{"formula": "amorphous InGaZnO4 (cooled at 3 K/ps)", "case": "O atom (neighbours Ga at 1.83 Å (which has 5 O), In at 2.10 Å (6 O), In at 2.15 Å (5 O)), defect-free, quenched sample 7", "xc": "HSE06 ΔSCF on r2SCAN geometries", "remark": "not checked against measurements; a learned potential made the glass", "core-level O 1s binding-energy shift (relative to its element's mean in the defect-free film) [eV]": -0.67}
{"formula": "an isolated pair of neutral Ru and Xe atoms", "case": "lowest electronic state found, spin-unrestricted", "xc": "scalar-relativistic r2SCAN", "net number of unpaired spins (2.8 Å apart)": 4, "net number of unpaired spins (3 Å apart)": 4, "net number of unpaired spins (3.25 Å apart)": 4}
{"formula": "CaSi (CrB-type) (110) plane, Si-terminated, no roughness or adsorbates", "case": "as-cut spacing of 0.57 Å from the top layer to the (Si) layer below, primitive surface cell", "xc": "r2SCAN + Boltzmann transport", "remark": "this method missed its lab check on pure metals", "diffuseness 1 - p of electron scattering (share of drift momentum lost, 0 if specular)": 0.498, "added resistivity times thickness per surface of a thick film (averaged over current directions) [μΩ cm nm]": 32.92, "added resistivity times thickness per surface of a thick film (current along [001]) [μΩ cm nm]": 3.95, "added resistivity times thickness per surface of a thick film (current along [1-10]) [μΩ cm nm]": 61.90, "diffuseness 1 - p of electron scattering (share of drift momentum lost, 0 if specular) (before relaxation)": 0.527, "added resistivity times thickness per surface of a thick film (if it were fully diffuse) [μΩ cm nm]": 66.09}
{"formula": "single Ga_Si defect 0.4 Å beneath the Si-terminated TaSi2(10-12) surface", "xc": "BEEF-vdW on rescaled rev-vdW-DF2 geometries", "remark": "the same calculation in rev-vdW-DF2 missed its lab check on pure metals", "substitution energy (Ga taken from gaseous GaH3 minus 3/2 H2, Si returned to solid Si) [eV]": -1.30, "segregation energy (from the like site 4.2 Å deep, negative if this site is favored) [eV]": -0.55}
{"formula": "amorphous ternary oxide containing indium and zinc in a mole ratio of 1 to 2", "case": "O atom (bonded to 1 In and 3 Zn; 2.93 Å from the defect) at an O vacancy holding two H (charge +2; as one H on metal and a hydroxyl; the missing O was bonded to 2 In and 2 Zn; nearest metals Zn at 1.9 Å, In at 2.0 Å, In at 2.3 Å, Zn at 3.0 Å and Zn at 3.5 Å)", "xc": "HSE06 on r2SCAN geometries", "remark": "such values missed their lab check; a learned potential made the glass", "quadrupole coupling C_Q of ¹⁷O [MHz]": 2.59}
{"formula": "VN", "sg": "P-6m2", "case": "interstitial H (H_i) diffusion", "xc": "r2SCAN+rVV10 on rescaled r2SCAN geometries", "remark": "not checked against measurements", "migration barrier for diffusion in three dimensions (without zero-point energy) [eV]": 1.85, "migration barrier for diffusion in three dimensions (with zero-point energy from r2SCAN) [eV]": 1.87}
{"formula": "B-Ta2O5", "case": "Be_Ta", "xc": "DD-RSH-CAM", "remark": "this charge state isn't settled", "distance from the Be atom to its nearest neighbour, O (charge +3) [Å]": 1.58, "displacement of the Be atom from the lattice site (charge +3) [Å]": 1.61, "distance from the Be atom to its nearest neighbour, O (charge +2) [Å]": 1.64, "displacement of the Be atom from the lattice site (charge +2) [Å]": 1.61, "distance from the Be atom to its nearest neighbour, O (charge 0) [Å]": 1.56, "displacement of the Be atom from the lattice site (charge 0) [Å]": 0.96}
{"formula": "an interstitial O2 molecule in amorphous In-Ga-Zn oxide (In:Ga:Zn = 3:1:1)", "case": "charge 0, as a triplet O2 molecule, with O bonded to no metal, and O bonded to In at 2.61 Å", "xc": "r2SCAN meta-GGA", "remark": "a learned potential made the glass", "O-O bond length [Å]": 1.215, "highest harmonic wavenumber of the defect's atoms, with the host held [cm-1]": 1487, "mean Bader charge of that O [e]": -0.09}
{"formula": "amorphous SiN:H containing 20 at.% hydrogen (modeled as Si44N62H26)", "case": "reaction Si-H + HF → Si-F + H2 of one molecule with one Si-H bond, at one 1.48 Å bond picked for a low transition state, with the attacked Si bonded to H at 1.48, N at 1.69, N at 1.72 and N at 1.78 Å, and the leaving H to 1 Si, in the product", "xc": "r2SCAN+rVV10", "remark": "the glass is a bond-switching model", "Bader charge of the attacked Si [e]": 3.15, "Bader charge of the molecule's F [e]": -0.88}
{"formula": "lone niobium atom on a free-standing one-layer 1H-WSe2 membrane with one missing Se atom in the top face", "xc": "RPBE on r2SCAN+rVV10 geometries", "remark": "the same calculation in r2SCAN+rVV10 missed its lab check", "binding energy (at its deepest site, against the free atom, positive if bound) [eV]": 4.66, "energy relative to an adatom on the pristine sheet (at its deepest site) [eV]": -3.43}
{"formula": "wurtzite AlN with Mg on 6.25% of the cation sites and W on 2.08% of the cation sites", "case": "stress-free, one quasi-random Al44Mg3WN48 cell, single domain", "xc": "DFT (PBEsol)", "remark": "not checked against measurements", "elastic constant C11 [GPa]": 354, "elastic constant C12 [GPa]": 133, "elastic constant C13 [GPa]": 107, "elastic constant C33 [GPa]": 308, "elastic constant C44 [GPa]": 105}
{"formula": "loss of one F atom from adsorbed SiHF3 to the surface, forming SiHF2* and F*, on Si-terminated TiSi2 (C54) (111)", "xc": "harmonic transition-state theory on optB88-vdW//rev-vdW-DF2", "remark": "the same calculation in rev-vdW-DF2 missed its lab check on barriers; a pose with a barely broken bond is lower; a lower path, on which other bonds change too, may exist", "log10 of the forward rate constant in s⁻¹ (200 °C)": 0.4, "log10 of the forward rate constant in s⁻¹ (300 °C)": 2.4, "log10 of the forward rate constant in s⁻¹ (400 °C)": 3.8}
{"formula": "fragmentation of a free RhO molecule into atomic rhodium and the O⁻ anion upon electron capture", "xc": "PBE0-D3(BJ)//ωB97X-D3(BJ)", "remark": "not checked against measurements; a ground state's spin is unsure; an atom's spin-orbit lowering may be too small", "thermochemical threshold energy at 0 K [eV]": 2.60}
{"formula": "monoclinic (P21/c) ZrO2 with Gd on 6.25% of the cation sites and compensating vacancies on 1.56% of the O sites", "case": "clamped to the polar phase's (001) plane at 0% biaxial strain, in its own lowest orientation, one quasi-random Zr30Gd2O63 cell", "xc": "HSE06 on r2SCAN+rVV10 geometries", "remark": "not checked against measurements", "energy relative to the polar Pca21 film [meV per formula unit]": -40.5}
{"formula": "amorphous Si3N4 with 4.3 NH2 and 4.3 NH per nm²", "case": "reaction N-H* + Hf(NO3)4 → N-Hf(NO3)3* + HNO3 at a full inhibitor layer of acetylacetone (enol) (bound by Hacac + NH2* → C5H7O2* + NH3; 3.4 per nm²), 1.16 nm² cell", "xc": "ωB97M-V//r2SCAN+rVV10", "remark": "not checked against measurements; from a constrained structure, not a true saddle; its edge-sharing tetrahedra may be unusually reactive; one patch of a glass that a learned potential made; the slab has a lower form", "transition-state energy (relative to the separated reactants) [eV]": 3.36, "activation barrier (from the adsorbed state) [eV]": 4.97, "shift of the transition-state energy by the inhibitor (inhibited less uninhibited surface, each at its best site) [eV]": 4.15}
{"formula": "Cl-terminated Si0.5Ge0.5(100)-(2×1) with one Cl per dimer atom", "case": "etch step (*Ge)(*Si)(*SiCl)GeCl + HCl(g) → (*Ge)(*Si)GeCl2 + *SiHCl (HCl breaking the Ge-Si dimer bond), at the Ge that starts bonded to Cl at 2.16, Si at 2.41, Si at 2.47 and Ge at 2.44 Å, whose 2.47 Å bond breaks, 1.22 nm² cell", "xc": "HSE06-D3(BJ)//r2SCAN+rVV10", "remark": "r2SCAN+rVV10 missed its lab check on barriers; a lower path may exist; one random arrangement of the alloy", "activation barrier (from the adsorbed state) [eV]": 1.95, "transition-state energy (relative to the separated reactants) [eV]": 1.77, "reverse barrier [eV]": 1.66, "overall barrier (largest rise from any state to a later one) [eV]": 1.95}
{"formula": "adsorbed layer of SiF on Si-terminated CoSi2(111)", "case": "A = 1.12 nm²", "xc": "r2SCAN+rVV10//rev-vdW-DF2", "remark": "not checked against measurements; the surface itself rearranges; at best metastable in rev-vdW-DF2", "mean formation energy per adsorbate (13.5 per nm², against HF(g), SiH4(g) and H2(g)) [eV]": -1.23}
{"formula": "one-electron reduction of [RuF3(H2O)3]⁺ to [RuF3(H2O)3] in aqueous solution", "xc": "ωB97M-V/SMD//B3LYP-D4 with 12 explicit outer waters", "remark": "the method's mean absolute error on like measurements is 0.19 V", "standard reduction potential vs SHE [V]": 1.41}
{"formula": "adlayer of atomic P on Si-terminated MnP-type RhSi(011) (axes b < a < c)", "case": "A = 1.58 nm²", "xc": "rev-vdW-DF2", "work function (0.6 per nm²) [eV]": 4.89, "mean Bader charge per adsorbate (0.6 per nm²) [e]": -0.65, "work function (2.5 per nm²) [eV]": 5.01, "mean Bader charge per adsorbate (2.5 per nm²) [e]": -0.64, "work function (7.6 per nm²) [eV]": 5.14, "mean Bader charge per adsorbate (7.6 per nm²) [e]": -0.15}
{"formula": "gaseous GaMe3(OH2)", "case": "name: aquatrimethylgallium", "xc": "PBE0-D3(BJ)//ωB97X-D3(BJ)", "remark": "not checked against measurements; the ion is at best metastable", "anion vertical detachment energy (the anion is in loosely held pieces) [eV]": 1.14}
{"formula": "diamond-cubic Ge", "sg": "Fd-3m", "case": "C_i, at the measured lattice, charge 0, Cs symmetry, local vibrational mode: the 3rd highest of 3", "xc": "r2SCAN meta-GGA", "remark": "the ground state's spin is unsure", "isotope shift of the harmonic wavenumber (¹³C in place of ¹²C at the defect's C) [cm-1]": -3.5}
{"formula": "wurtzite Al0.83Sc0.17N alloyed with Lu at 2.08% of the cation sites", "case": "fully relaxed, one Al39Sc8LuN48 SQS, lowest unconstrained polarization switching pathway found for 48 f.u.", "xc": "HSE06 on r2SCAN+rVV10 geometries", "remark": "not checked against measurements", "switching barrier [meV per formula unit]": 75.0}
{"formula": "ion-pair production in the gas phase (e + SiH2(NH2) → SiH2⁺ + NH2⁻ + e)", "xc": "ωB97M-V//ωB97X-D3(BJ)", "remark": "not checked against measurements", "thermochemical threshold energy at 0 K [eV]": 11.73}
{"formula": "wurtzite AlN with Ca on 16.7% of the cation sites and Si on 16.7% of the cation sites", "case": "(0001) film at -2% biaxial strain, one quasi-random Al32Ca8Si8N48 cell, single domain", "xc": "DFT (PBEsol)", "remark": "not checked against measurements", "piezoelectric constant e31 [C/m²]": -0.75, "piezoelectric constant e15 [C/m²]": -0.53, "piezoelectric constant e31,f of a clamped film [C/m²]": -1.02}